## gallium(III) molybdate (Ga₂Mo₃O₁₂) in Pbcn
r2SCAN meta-GGA results
Vzz(Ga): 0.58 ×10²¹ V/m²
asymmetry parameter η of the Ga EFG tensor: 0.68
Ga quadrupolar coupling magnitude: 2.41 MHz
highest zero-field quadrupole resonance frequency of the Ga nuclei: 1.29 MHz

## Ga₂Co₄La₃ in C2/m
r2SCAN meta-GGA results
first-neighbor distance r(Co–Co): 2.37 angstrom
closest Co–Ga contact distance: 2.42 angstrom
closest La–Co contact distance: 2.72 angstrom

## ThTlRbBr₆ in P-31c
r²SCAN+rVV10 shifted to the HSE06 gap results
refractive index n (λ → ∞): 1.82
high-frequency dielectric constant: 3.33
n at 589 nm: 1.87
optical birefringence (λ → ∞): 0.039
birefringence (λ = 589 nm): 0.043
νd: 23

## PtPd₂Sc₈ in C2/m
r2SCAN meta-GGA results
net magnetization: 0.040 T
degree of spin polarisation at the Fermi energy: 9 %